DFT results

According to r2SCAN, (0001) cleavage of GeTe (space group R3m) (polar rhombohedral structure, cut between atomic planes 2.24 Å apart, with Ge outermost on one side and Te on the other) (remark: not checked against measurements; may depend on the slab's thickness) has an unrelaxed work of separation (both surfaces combined) of 0.555 J/m2 and a rigid separation energy per cut bond of 0.18 eV.
According to r2SCAN, (100) cleavage of molybdenum carbide Mo₂C (space group Pbcn) (ζ-Fe2N-type structure, axes a < c < b, a cut that shares one atomic plane's atoms between the two sides, with C outermost on both sides) (remark: not checked against measurements; this cut was chosen for its relaxed work, and a flat one may break fewer bonds) has an unrelaxed work of separation (both surfaces combined) of 7.12 J/m2, a theoretical cohesive strength for rigid-block separation of 49.5 GPa, a separation δ at maximum traction of 0.6 angstrom and a rigid separation energy per cut bond of 2.34 eV.
At the r²SCAN+rVV10 on r²SCAN geometries level, (101) cleavage of titanium oxide TiO₂ (space group P4₂/mnm) (rutile-type structure, cut between atomic planes 0.97 Å apart, with O outermost on both sides) (remark: not checked against measurements) shows an unrelaxed work of separation (both surfaces combined) of 4.38 J/m2 and a σ_max of the rigid traction–separation curve (estimated at the r²SCAN peak position) of 35.2 GPa.
At the PBEsol on rescaled r²SCAN geometries level, (110) cleavage of cerium oxide CeO₂ (space group Fm3̄m) (fluorite-type structure, cut between atomic planes 1.92 Å apart, with Ce and O outermost on both sides) (remark: not checked against measurements) shows an unrelaxed work of separation (both surfaces combined) of 2.81 J/m2 and a σ_max of the rigid traction–separation curve (estimated at the r²SCAN peak position) of 20.2 GPa.
At the RPBE level, the fcc Rh(111) / ~10 Å melt-quenched Ti₂ON / fcc Rh(111) junction (the lowest in energy of 3 small samples, listed from the bottom up, close-packed rows parallel, the two leads aligned) (remark: the same calculation in r2SCAN missed its lab check; a learned potential made the glass) shows a W_sep (rigid) at the weakest rigid cut of 2.73 J/m2, a relaxed work of separation at the weakest rigid cut of 2.59 J/m2, an unrelaxed separation work between the underlying Rh and the Ti₂ON of 5.07 J/m2 and an unrelaxed Wad, Ti₂ON/upper Rh of 4.28 J/m2.
At the RPBE on rescaled r²SCAN geometries level, (211) cleavage of FeAl intermetallic (space group Pm3̄m) (cut between atomic planes 1.16 Å apart, with Fe and Al outermost on both sides) (remark: not checked against measurements) shows an unrelaxed work of separation (both surfaces combined) of 5.14 J/m2 and a σ_max of the rigid traction–separation curve (estimated at the r²SCAN peak position) of 32.0 GPa.